Simulation summary

FePtNi3 [Cm]
functional: MACE-MPA-0 (machine-learned potential)
average volume per atom: 12.4 Å^3/atom

hexagonal YCuAl [P-62m]
functional: r2SCAN
average volume per atom: 19.0 Å^3/atom

Cd5Sn3S8 [Pmm2]
functional: PBEsol
average volume per atom: 21.1 Å^3/atom

monoclinic CsTiSe2 [C2/c]
functional: HSE06
average volume per atom: 36.6 Å^3/atom

tetragonal PdIn2 [I4/mcm]
functional: PBEsol
average volume per atom: 20.0 Å^3/atom

monoclinic ScAg8Zn2 [C2/m]
functional: PET-OMAD-S (machine-learned potential)
average volume per atom: 16.4 Å^3/atom

Sc4VFe3O12 [P-1]
functional: r2SCAN
average volume per atom: 10.3 Å^3/atom

MgZn3S2Te2 [Pm]
functional: PBEsol
average volume per atom: 24.2 Å^3/atom